Simulation summary

Calculations on a (010)-oriented surface of AuPdCs2O4 (Amm2, No. 38) (13.0 Å thick film) with HSE yield an electronic density of states near the Fermi level (within about 0.2 eV) of 0.298 states/eV per atom.

With mBEEF, we obtain for Pb substituting for Sb in LaNiSb (P63/mmc) (1 in 8) an electronic density of states near the Fermi level (within about 0.4 eV) of 0.526 states/eV per atom.

Calculations on a neutral Mo vacancy defect (Vac_Mo) (site 2 of 2) in MoZrN2 (R-3, No. 148) (48-atom simulation cell) with r2SCAN+D3(BJ) (remark: doubtful: a reported test of magnetic order or of stability may not show what is said of it) yield an electronic density of states near the Fermi level (within about 0.4 eV) of 0.314 states/eV per atom.

Calculations on a (001)-oriented surface of Ag2RaSiSe4 (I222, No. 23) (4.2 Å thick film) with HSE yield an ionization energy of 5.98 eV.

With r2SCAN+D3(BJ), we obtain for ordered ZnS0.75Se0.25 (Cm, No. 8) a calculated max. energy gap near EF of 2.315 eV and a calculated energy gap between occupied and unoccupied states of 2.315 eV.

With GGA-PBEsol, we obtain for a (001) thin film of FeF2 (about 10 Å thick, with bromine in place of the outermost fluorine) an ionization energy of 5.64 eV.

With GGA-PBEsol, we obtain for a (001)-oriented surface of GaAuBa (P2_13, No. 198) (13.8 Å thick film) a work function φ of 2.92 eV.

With HLE17, we obtain for a (100)-oriented surface of ordered AlP0.6As0.4 (C2, No. 5) (17.6 Å thick film) a calculated lowest direct band-gap energy E_dir of 1.302 eV.

With HSE, we obtain for a neutral Ag vacancy defect (Vac_Ag) (site 2 of 2) in AgS2 (Cc, No. 9) (36-atom simulation cell) a calculated max. energy gap near EF of 2.643 eV and a calculated energy gap between occupied and unoccupied states of 0.000 eV.

With GGA-PBEsol, we obtain for a (100)-oriented surface of CuPd2Hf (Pmmn, No. 59) (6.8 Å thick film) a calculated bandgap energy of 0.00 eV.

With GGA-PBEsol, we obtain for Bi2HgHf6 (P-62m, No. 189) an electronic density of states near the Fermi level (within about 0.4 eV) of 0.554 states/eV per atom.

With GGA-PBEsol, we obtain for Bi substituting for Sb in HgSbP (P3m1) (1 in 9) a ΔE_sub of 0.09 eV.